Simulation summary

At the RPBE level, the hexagonal HfN(10-10) surface [P63/mmc, #194] (10.8 Å thick film) shows a work function φ of 3.6 eV. As measured, HfN (Fm-3m) has a work function of 3.7 eV.

At the DFT (r2SCAN) level, the (0001) surface of hcp Cu [P63/mmc] (10.3 Å film) shows a work function φ of 4.8 eV. Experimentally, Cu (Fm-3m) has a work function of 4.59 eV.

According to DFT (PBE), the orthorhombic MgCuAl2(001) surface [Cmcm, #63] (7.1 Å thick film) has a work function φ of 3.9 eV.

According to DFT (PBEsol), the trigonal IrCo3Ru2(10-10) surface [P-3m1, #164] (6.8 Å thick film) has a work function φ of 4.8 eV.

According to DFT (r2SCAN), the orthorhombic TiMo(010) surface [Cmmm, #65] (16.4 Å thick film) has a work function φ of 4.7 eV.

According to DFT (PBEsol), the hexagonal NbMoN2(11-20) surface [P-6m2, #187] (5.9 Å thick film) has a work function φ of 4.1 eV.

At the DFT (PBEsol) level, the rock-salt SnSe(110) surface (10.5 Å thick film) shows a work function φ of 4.2 eV. In the lab, SnSe (Pnma) shows a work function of 3.9 eV.

At the DFT (PBEsol) level, the orthorhombic Ru4CoNiAl6(010) surface [Cmmm, #65] (6.2 Å thick film) shows a work function φ of 4.9 eV.